Relaxed structures from a DFT study of Si3H8 adsorbed on Si-terminated IrSi(011) (axes b < a < c) precovered with 2.5 CH2CHCH2 per nm²

They can include metastable forms and reference structures, such as a clean host or a free molecule. Learned potentials proposed many of the starting structures, and made any amorphous part.

A slab (C12H28Ir48Si51), relaxed in rev-vdW-DF2 with the first 48 atoms held:
139
Lattice="13.176 0 0 -5.5698 11.9409 0 0 0 27.5" pbc="T T F"
Si 6.923 2.416 6
Si -0.296 2.818 6
Si 2.237 5.401 6
Si 8.194 5.803 6
Si -2.449 8.386 6
Si 3.507 8.788 6
Si 6.04 11.371 6
Si -1.179 11.774 6
Ir 0.398 0.6 6.788
Ir 4.62 2.107 6.788
Ir 8.888 3.585 6.788
Ir -0.066 5.092 6.788
Ir 4.201 6.571 6.788
Ir 8.423 8.078 6.788
Ir -0.485 9.556 6.788
Ir 3.737 11.063 6.788
Ir 6.696 0.194 7.05
Ir 10.963 1.672 7.05
Ir 2.009 3.179 7.05
Ir 6.277 4.657 7.05
Ir -2.677 6.164 7.05
Ir 1.59 7.643 7.05
Ir 5.812 9.15 7.05
Ir -3.096 10.628 7.05
Si 2.703 0.961 7.837
Si 8.66 1.364 7.837
Si 11.193 3.947 7.837
Si 3.973 4.349 7.837
Si 6.506 6.932 7.837
Si -0.713 7.334 7.837
Si 1.82 9.917 7.837
Si 7.777 10.319 7.837
Si 12.434 0.724 8.916
Si 5.215 1.126 8.916
Si 7.747 3.709 8.916
Si 0.528 4.111 8.916
Si 3.061 6.694 8.916
Si 9.018 7.096 8.916
Si -1.625 9.68 8.916
Si 4.331 10.082 8.916
Ir 10.131 0.415 9.704
Ir 1.222 1.894 9.704
Ir 5.444 3.401 9.704
Ir 9.712 4.879 9.704
Ir 0.758 6.386 9.704
Ir 5.025 7.864 9.704
Ir -3.929 9.371 9.704
Ir 0.339 10.849 9.704
Ir 7.513 1.494 9.921
Ir -1.37 2.956 9.886
Ir 2.827 4.48 9.923
Ir 7.118 5.94 9.885
Ir -1.859 7.464 9.922
Ir 2.432 8.926 9.886
Ir 6.63 10.45 9.922
Ir -2.255 11.911 9.884
Si 3.492 2.267 10.697
Si 9.535 2.63 10.681
Si -1.191 5.25 10.701
Si 4.847 5.616 10.683
Si 7.296 8.236 10.699
Si 0.162 8.599 10.681
Si 2.611 11.221 10.699
Si -4.526 11.586 10.679
Si 0.101 2.013 11.907
Si 6.043 2.416 11.883
Si 8.588 4.996 11.903
Si 1.356 5.401 11.888
Si 3.902 7.981 11.907
Si -3.333 8.386 11.884
Si -0.784 10.964 11.903
Si 5.157 11.373 11.886
Ir 10.934 1.746 12.504
Ir 6.248 4.731 12.504
Ir 1.559 7.715 12.507
Ir -3.127 10.699 12.5
Ir 6.767 0.208 12.562
Ir 8.317 2.745 12.644
Ir 2.084 3.193 12.571
Ir 3.631 5.73 12.649
Ir -2.61 6.178 12.561
Ir -1.057 8.715 12.642
Ir 5.883 9.165 12.566
Ir 7.432 11.701 12.642
Ir 4.111 1.225 12.663
Ir -0.575 4.217 12.677
Ir 7.911 7.2 12.67
Ir 3.226 10.185 12.671
Si 4.383 3.511 13.542
Si 8.179 9.487 13.548
Si 9.062 0.531 13.55
Si 1.82 0.889 13.553
Si 10.308 3.878 13.558
Si -0.314 6.501 13.554
Si 5.621 6.865 13.56
Si 0.934 9.849 13.556
C 6.81 0.177 14.804
C 2.15 3.142 14.817
C -2.58 6.15 14.8
C 5.932 9.134 14.808
H 6.103 0.976 15.063
H 1.454 3.951 15.08
H 9.873 6.936 15.055
H 5.229 9.937 15.068
C 1.633 1.761 15.232
C 10.118 4.759 15.232
C 5.423 7.754 15.231
C 0.739 10.735 15.228
C 8.238 0.52 15.266
C 3.587 3.462 15.266
C -1.161 6.522 15.261
C 7.362 9.472 15.267
H 0.558 1.792 15.476
H 9.047 4.766 15.495
H 4.345 7.781 15.462
H -0.335 10.754 15.478
H 8.289 1.519 15.729
H 3.662 4.449 15.75
H -1.125 7.537 15.691
H 7.417 10.469 15.734
H 4.003 2.702 15.947
H 2.048 6.423 15.923
H -0.752 5.809 15.994
H 7.776 8.729 15.967
H 3.081 11.722 15.971
H 2.179 1.315 16.079
H 10.689 4.331 16.072
H 5.961 7.318 16.089
H 1.295 10.305 16.075
H -0.129 4.019 17.436
Si 2.134 6.306 17.417
H 3.584 6.257 17.791
H -0.2 8.433 17.969
H 2.048 3.166 18.078
Si 1.121 4.33 18.194
H 2.009 9.412 18.18
Si 1.193 8.19 18.451
H 0.759 4.502 19.634
H 1.153 7.971 19.929

A slab (C12H28Ir48Si51), relaxed in rev-vdW-DF2 with the first 48 atoms held:
139
Lattice="13.176 0 0 -5.5698 11.9409 0 0 0 27.5" pbc="T T F"
Si 6.923 2.416 6
Si -0.296 2.818 6
Si 2.237 5.401 6
Si 8.194 5.803 6
Si -2.449 8.386 6
Si 3.507 8.788 6
Si 6.04 11.371 6
Si -1.179 11.774 6
Ir 0.398 0.6 6.788
Ir 4.62 2.107 6.788
Ir 8.888 3.585 6.788
Ir -0.066 5.092 6.788
Ir 4.201 6.571 6.788
Ir 8.423 8.078 6.788
Ir -0.485 9.556 6.788
Ir 3.737 11.063 6.788
Ir 6.696 0.194 7.05
Ir 10.963 1.672 7.05
Ir 2.009 3.179 7.05
Ir 6.277 4.657 7.05
Ir -2.677 6.164 7.05
Ir 1.59 7.643 7.05
Ir 5.812 9.15 7.05
Ir -3.096 10.628 7.05
Si 2.703 0.961 7.837
Si 8.66 1.364 7.837
Si 11.193 3.947 7.837
Si 3.973 4.349 7.837
Si 6.506 6.932 7.837
Si -0.713 7.334 7.837
Si 1.82 9.917 7.837
Si 7.777 10.319 7.837
Si 12.434 0.724 8.916
Si 5.215 1.126 8.916
Si 7.747 3.709 8.916
Si 0.528 4.111 8.916
Si 3.061 6.694 8.916
Si 9.018 7.096 8.916
Si -1.625 9.68 8.916
Si 4.331 10.082 8.916
Ir 10.131 0.415 9.704
Ir 1.222 1.894 9.704
Ir 5.444 3.401 9.704
Ir 9.712 4.879 9.704
Ir 0.758 6.386 9.704
Ir 5.025 7.864 9.704
Ir -3.929 9.371 9.704
Ir 0.339 10.849 9.704
Ir 7.513 1.494 9.92
Ir -1.371 2.955 9.883
Ir 2.827 4.48 9.923
Ir 7.118 5.941 9.886
Ir -1.859 7.466 9.922
Ir 2.432 8.925 9.886
Ir 6.63 10.45 9.923
Ir -2.254 11.911 9.886
Si 3.492 2.266 10.7
Si 9.534 2.631 10.675
Si -1.192 5.251 10.696
Si 4.847 5.616 10.682
Si 7.297 8.236 10.701
Si 0.162 8.6 10.686
Si 2.611 11.221 10.698
Si -4.525 11.585 10.682
Si 0.102 2.008 11.905
Si 6.038 2.419 11.884
Si 8.586 4.997 11.903
Si 1.355 5.402 11.885
Si 3.902 7.982 11.906
Si -3.331 8.387 11.887
Si -0.785 10.967 11.905
Si 5.159 11.369 11.885
Ir 10.933 1.743 12.495
Ir 6.245 4.731 12.505
Ir 1.561 7.716 12.511
Ir -3.126 10.7 12.506
Ir 6.767 0.213 12.559
Ir 8.315 2.745 12.636
Ir 2.08 3.193 12.57
Ir 3.629 5.731 12.645
Ir -2.608 6.175 12.561
Ir 5.883 9.163 12.569
Ir 7.434 11.7 12.646
Ir 4.11 1.23 12.671
Ir -0.578 4.21 12.665
Ir 7.913 7.201 12.673
Ir -1.056 8.716 12.65
Ir 3.226 10.187 12.671
Si 9.066 0.532 13.544
Si -0.312 6.495 13.542
Si 1.82 0.891 13.56
Si 4.375 3.517 13.554
Si 10.307 3.871 13.551
Si 5.62 6.863 13.56
Si 8.178 9.485 13.554
Si 0.935 9.855 13.557
C 6.817 0.198 14.797
C 2.127 3.153 14.815
C -2.565 6.128 14.801
C 5.926 9.126 14.812
H 6.108 0.996 15.057
H 1.412 3.946 15.076
H 9.913 6.934 15.067
H 5.217 9.923 15.072
C 1.638 1.765 15.239
C 10.1 4.748 15.225
C 5.428 7.741 15.236
C 0.752 10.757 15.223
C 8.244 0.543 15.259
C 3.552 3.511 15.271
C -1.135 6.452 15.256
C 7.354 9.473 15.271
H 0.567 1.778 15.502
H 9.023 4.773 15.459
H 4.354 7.76 15.487
H -0.321 10.778 15.476
H 8.298 1.549 15.708
H 3.596 4.516 15.723
H -1.072 7.447 15.724
H 7.404 10.472 15.735
H -2.318 9.517 15.893
H 3.971 2.783 15.984
H -0.723 5.703 15.951
H 7.766 8.733 15.977
H 3.083 11.753 15.976
H 2.204 1.327 16.077
H 10.643 4.313 16.079
H 5.984 7.305 16.082
H 1.314 10.331 16.069
H 1.474 7.808 16.288
Si -2.486 9.264 17.359
H -3.21 7.968 17.536
Si 1.197 7.685 17.752
H -3.333 10.359 17.929
H 0.762 6.285 18.038
H 2.469 7.943 18.495
Si -0.432 9.21 18.507
H 0.155 10.588 18.503
H -0.731 8.864 19.934

A slab (C12H28Ir48Si51), relaxed in rev-vdW-DF2 with the first 48 atoms held:
139
Lattice="13.176 0 0 -5.5698 11.9409 0 0 0 27.5" pbc="T T F"
Si 6.923 2.416 6
Si -0.296 2.818 6
Si 2.237 5.401 6
Si 8.194 5.803 6
Si -2.449 8.386 6
Si 3.507 8.788 6
Si 6.04 11.371 6
Si -1.179 11.774 6
Ir 0.398 0.6 6.788
Ir 4.62 2.107 6.788
Ir 8.888 3.585 6.788
Ir -0.066 5.092 6.788
Ir 4.201 6.571 6.788
Ir 8.423 8.078 6.788
Ir -0.485 9.556 6.788
Ir 3.737 11.063 6.788
Ir 6.696 0.194 7.05
Ir 10.963 1.672 7.05
Ir 2.009 3.179 7.05
Ir 6.277 4.657 7.05
Ir -2.677 6.164 7.05
Ir 1.59 7.643 7.05
Ir 5.812 9.15 7.05
Ir -3.096 10.628 7.05
Si 2.703 0.961 7.837
Si 8.66 1.364 7.837
Si 11.193 3.947 7.837
Si 3.973 4.349 7.837
Si 6.506 6.932 7.837
Si -0.713 7.334 7.837
Si 1.82 9.917 7.837
Si 7.777 10.319 7.837
Si 12.434 0.724 8.916
Si 5.215 1.126 8.916
Si 7.747 3.709 8.916
Si 0.528 4.111 8.916
Si 3.061 6.694 8.916
Si 9.018 7.096 8.916
Si -1.625 9.68 8.916
Si 4.331 10.082 8.916
Ir 10.131 0.415 9.704
Ir 1.222 1.894 9.704
Ir 5.444 3.401 9.704
Ir 9.712 4.879 9.704
Ir 0.758 6.386 9.704
Ir 5.025 7.864 9.704
Ir -3.929 9.371 9.704
Ir 0.339 10.849 9.704
Ir 7.513 1.495 9.921
Ir -1.371 2.956 9.884
Ir 2.827 4.48 9.922
Ir 7.119 5.941 9.885
Ir -1.86 7.465 9.923
Ir 2.432 8.925 9.885
Ir 6.63 10.45 9.921
Ir -2.254 11.911 9.885
Si 3.493 2.266 10.7
Si 9.534 2.631 10.678
Si -1.194 5.252 10.699
Si 4.849 5.615 10.682
Si 7.298 8.234 10.7
Si 0.161 8.6 10.683
Si 2.61 11.222 10.697
Si -4.524 11.585 10.68
Si 0.102 2.011 11.904
Si 6.04 2.419 11.886
Si 8.59 4.998 11.907
Si 1.355 5.402 11.885
Si 3.9 7.98 11.903
Si -3.331 8.386 11.888
Si -0.784 10.966 11.906
Si 5.157 11.371 11.883
Ir 10.934 1.744 12.497
Ir 6.248 4.732 12.507
Ir 1.56 7.715 12.506
Ir -3.127 10.701 12.504
Ir 6.768 0.211 12.563
Ir 8.316 2.745 12.641
Ir 2.082 3.193 12.568
Ir 3.63 5.729 12.644
Ir -2.604 6.178 12.573
Ir -1.056 8.715 12.648
Ir 5.879 9.164 12.559
Ir 7.433 11.701 12.643
Ir 4.11 1.229 12.671
Ir -0.574 4.213 12.667
Ir 7.913 7.201 12.675
Ir 3.225 10.185 12.668
Si 9.064 0.532 13.546
Si 8.173 9.488 13.546
Si 1.819 0.893 13.557
Si 4.377 3.516 13.552
Si 10.312 3.872 13.552
Si -0.308 6.499 13.551
Si 5.619 6.865 13.559
Si 0.937 9.851 13.557
C 6.82 0.183 14.804
C 2.128 3.154 14.812
C -2.55 6.125 14.819
C 5.912 9.14 14.797
H 6.121 0.99 15.065
H 1.422 3.953 15.073
H 9.92 6.924 15.085
H 5.209 9.943 15.054
C 1.627 1.77 15.234
C 10.125 4.739 15.231
C 5.405 7.759 15.225
C 0.734 10.747 15.223
C 8.251 0.513 15.265
C 3.557 3.497 15.27
C -1.119 6.463 15.273
C 7.34 9.478 15.258
H -0.348 10.783 15.436
H 0.552 1.79 15.482
H 9.051 4.758 15.479
H 4.326 7.782 15.451
H 8.31 1.507 15.738
H 3.609 4.495 15.737
H -1.06 7.455 15.748
H 7.395 10.473 15.733
H -2.759 9.532 15.863
H 3.974 2.756 15.97
H -0.7 5.713 15.964
H 7.748 8.727 15.953
H 3.092 11.704 15.96
H 2.181 1.332 16.08
H 10.677 4.296 16.076
H 5.942 7.329 16.085
H 1.254 10.312 16.092
H 8.133 6.511 17.013
Si -2.461 9.865 17.292
H -2.337 11.351 17.415
H -1.146 9.252 17.656
H 10.044 6.005 18.413
Si 8.738 6.728 18.362
H 7.788 9.759 18.588
Si -4.098 9.018 18.744
H 7.824 6.14 19.387
H -3.626 9.208 20.153

A slab (C12H28Ir48Si51), relaxed in rev-vdW-DF2 with the first 48 atoms held:
139
Lattice="13.176 0 0 -5.5698 11.9409 0 0 0 27.5" pbc="T T F"
Si 6.923 2.416 6
Si -0.296 2.818 6
Si 2.237 5.401 6
Si 8.194 5.803 6
Si -2.449 8.386 6
Si 3.507 8.788 6
Si 6.04 11.371 6
Si -1.179 11.774 6
Ir 0.398 0.6 6.788
Ir 4.62 2.107 6.788
Ir 8.888 3.585 6.788
Ir -0.066 5.092 6.788
Ir 4.201 6.571 6.788
Ir 8.423 8.078 6.788
Ir -0.485 9.556 6.788
Ir 3.737 11.063 6.788
Ir 6.696 0.194 7.05
Ir 10.963 1.672 7.05
Ir 2.009 3.179 7.05
Ir 6.277 4.657 7.05
Ir -2.677 6.164 7.05
Ir 1.59 7.643 7.05
Ir 5.812 9.15 7.05
Ir -3.096 10.628 7.05
Si 2.703 0.961 7.837
Si 8.66 1.364 7.837
Si 11.193 3.947 7.837
Si 3.973 4.349 7.837
Si 6.506 6.932 7.837
Si -0.713 7.334 7.837
Si 1.82 9.917 7.837
Si 7.777 10.319 7.837
Si 12.434 0.724 8.916
Si 5.215 1.126 8.916
Si 7.747 3.709 8.916
Si 0.528 4.111 8.916
Si 3.061 6.694 8.916
Si 9.018 7.096 8.916
Si -1.625 9.68 8.916
Si 4.331 10.082 8.916
Ir 10.131 0.415 9.704
Ir 1.222 1.894 9.704
Ir 5.444 3.401 9.704
Ir 9.712 4.879 9.704
Ir 0.758 6.386 9.704
Ir 5.025 7.864 9.704
Ir -3.929 9.371 9.704
Ir 0.339 10.849 9.704
Ir 7.514 1.494 9.921
Ir -1.37 2.956 9.886
Ir 2.827 4.481 9.924
Ir 7.118 5.94 9.885
Ir -1.859 7.464 9.922
Ir 2.432 8.926 9.886
Ir 6.63 10.45 9.922
Ir -2.255 11.911 9.884
Si 3.492 2.267 10.697
Si 9.535 2.63 10.681
Si -1.191 5.25 10.702
Si 4.847 5.616 10.684
Si 7.296 8.236 10.699
Si 0.162 8.599 10.681
Si 2.611 11.221 10.699
Si -4.526 11.586 10.679
Si 0.101 2.014 11.907
Si 6.043 2.417 11.883
Si 8.588 4.996 11.904
Si 1.356 5.402 11.888
Si 3.902 7.981 11.907
Si -3.333 8.386 11.884
Si -0.783 10.964 11.902
Si 5.157 11.373 11.886
Ir 10.934 1.746 12.504
Ir 6.248 4.731 12.505
Ir 1.559 7.715 12.508
Ir -3.126 10.699 12.5
Ir 6.767 0.208 12.562
Ir 8.317 2.746 12.644
Ir 2.085 3.193 12.572
Ir 3.631 5.73 12.649
Ir -2.609 6.178 12.562
Ir -1.057 8.715 12.643
Ir 5.883 9.165 12.566
Ir 7.432 11.701 12.642
Ir 4.111 1.225 12.662
Ir -0.575 4.217 12.677
Ir 7.911 7.2 12.67
Ir 3.226 10.185 12.671
Si 4.383 3.511 13.541
Si 8.179 9.488 13.548
Si 9.062 0.531 13.55
Si 1.82 0.889 13.553
Si 10.308 3.878 13.558
Si -0.314 6.501 13.554
Si 5.621 6.865 13.56
Si 0.934 9.85 13.556
C 6.81 0.177 14.804
C 2.152 3.14 14.817
C -2.578 6.15 14.802
C 5.933 9.135 14.808
H 6.103 0.977 15.063
H 1.459 3.952 15.082
H 9.874 6.935 15.057
H 5.231 9.938 15.068
C 1.632 1.761 15.231
C 10.121 4.759 15.233
C 5.422 7.755 15.231
C 0.739 10.735 15.228
C 8.238 0.521 15.266
C 3.59 3.454 15.266
C -1.16 6.523 15.262
C 7.363 9.471 15.267
H 0.556 1.794 15.472
H 9.05 4.765 15.498
H 4.344 7.783 15.46
H -0.335 10.755 15.478
H 8.289 1.52 15.728
H -1.124 7.538 15.691
H 7.419 10.468 15.735
H 3.669 4.438 15.756
H 4.007 2.689 15.941
H 2.06 6.406 15.916
H -0.75 5.811 15.995
H 7.776 8.726 15.966
H 3.081 11.722 15.971
H 2.174 1.314 16.08
H 10.693 4.33 16.071
H 5.958 7.32 16.09
H 1.294 10.306 16.076
Si 2.159 6.292 17.409
H -0.134 4.037 17.458
H 3.613 6.225 17.769
H -0.142 8.446 17.983
H 2.039 3.155 18.076
H 2.081 9.404 18.148
Si 1.129 4.331 18.202
Si 1.256 8.193 18.444
H 0.786 4.511 19.646
H 1.239 7.988 19.924

A slab (C12H28Ir48Si51), relaxed in rev-vdW-DF2 with the first 48 atoms held:
139
Lattice="13.176 0 0 -5.5698 11.9409 0 0 0 27.5" pbc="T T F"
Si 6.923 2.416 6
Si -0.296 2.818 6
Si 2.237 5.401 6
Si 8.194 5.803 6
Si -2.449 8.386 6
Si 3.507 8.788 6
Si 6.04 11.371 6
Si -1.179 11.774 6
Ir 0.398 0.6 6.788
Ir 4.62 2.107 6.788
Ir 8.888 3.585 6.788
Ir -0.066 5.092 6.788
Ir 4.201 6.571 6.788
Ir 8.423 8.078 6.788
Ir -0.485 9.556 6.788
Ir 3.737 11.063 6.788
Ir 6.696 0.194 7.05
Ir 10.963 1.672 7.05
Ir 2.009 3.179 7.05
Ir 6.277 4.657 7.05
Ir -2.677 6.164 7.05
Ir 1.59 7.643 7.05
Ir 5.812 9.15 7.05
Ir -3.096 10.628 7.05
Si 2.703 0.961 7.837
Si 8.66 1.364 7.837
Si 11.193 3.947 7.837
Si 3.973 4.349 7.837
Si 6.506 6.932 7.837
Si -0.713 7.334 7.837
Si 1.82 9.917 7.837
Si 7.777 10.319 7.837
Si 12.434 0.724 8.916
Si 5.215 1.126 8.916
Si 7.747 3.709 8.916
Si 0.528 4.111 8.916
Si 3.061 6.694 8.916
Si 9.018 7.096 8.916
Si -1.625 9.68 8.916
Si 4.331 10.082 8.916
Ir 10.131 0.415 9.704
Ir 1.222 1.894 9.704
Ir 5.444 3.401 9.704
Ir 9.712 4.879 9.704
Ir 0.758 6.386 9.704
Ir 5.025 7.864 9.704
Ir -3.929 9.371 9.704
Ir 0.339 10.849 9.704
Ir 7.513 1.495 9.923
Ir -1.371 2.955 9.885
Ir 2.827 4.479 9.921
Ir 7.119 5.941 9.885
Ir -1.86 7.465 9.921
Ir 2.432 8.926 9.884
Ir 6.63 10.45 9.922
Ir -2.254 11.911 9.885
Si 3.495 2.264 10.7
Si 9.534 2.63 10.683
Si -1.193 5.251 10.697
Si 4.848 5.615 10.68
Si 7.296 8.236 10.7
Si 0.161 8.602 10.678
Si 2.609 11.222 10.699
Si -4.524 11.585 10.682
Si 0.097 2.01 11.903
Si 6.042 2.416 11.888
Si 8.589 4.996 11.906
Si 1.354 5.401 11.883
Si 3.905 7.981 11.904
Si -3.333 8.389 11.886
Si -0.782 10.969 11.907
Si 5.159 11.373 11.885
Ir 10.933 1.745 12.507
Ir 6.247 4.731 12.504
Ir 1.562 7.714 12.497
Ir -3.125 10.702 12.507
Ir 6.769 0.208 12.573
Ir 8.317 2.745 12.648
Ir 2.077 3.193 12.56
Ir 3.63 5.731 12.643
Ir -2.605 6.181 12.563
Ir -1.056 8.716 12.641
Ir 5.885 9.164 12.568
Ir 7.433 11.7 12.644
Ir 4.11 1.23 12.675
Ir -0.578 4.215 12.668
Ir 7.914 7.2 12.671
Ir 3.229 10.184 12.667
Si 4.371 3.518 13.546
Si -0.308 6.502 13.546
Si 9.065 0.528 13.552
Si 1.817 0.894 13.559
Si 10.31 3.88 13.557
Si 5.622 6.863 13.558
Si 8.18 9.486 13.552
Si 0.939 9.843 13.551
C 6.824 0.154 14.819
C 2.112 3.168 14.799
C -2.553 6.154 14.804
C 5.932 9.125 14.812
H 6.117 0.953 15.086
H 1.408 3.971 15.056
H 9.924 6.96 15.065
H 5.224 9.923 15.072
C 1.604 1.787 15.226
C 10.107 4.777 15.223
C 5.432 7.74 15.235
C 0.755 10.708 15.232
C 8.255 0.493 15.273
C 3.54 3.506 15.259
C -1.122 6.484 15.265
C 7.36 9.47 15.27
H 9.026 4.813 15.437
H 0.526 1.81 15.454
H 4.358 7.76 15.484
H -0.319 10.726 15.482
H 8.312 1.486 15.747
H 3.595 4.499 15.735
H -1.063 7.478 15.738
H 7.411 10.468 15.734
H 6.62 3.561 15.866
H 3.948 2.753 15.952
H -0.711 5.735 15.961
H 7.777 8.73 15.972
H 3.104 11.686 15.966
H 2.143 1.356 16.085
H 10.628 4.342 16.092
H 5.987 7.303 16.08
H 1.309 10.265 16.075
H 4.337 0.539 17.022
Si 6.917 3.898 17.294
H 7.036 5.385 17.413
H 8.233 3.29 17.66
H 6.259 0.042 18.409
Si 4.949 0.758 18.368
H 3.989 3.786 18.59
Si 5.282 3.05 18.747
H 4.044 0.166 19.398
H 5.752 3.244 20.156
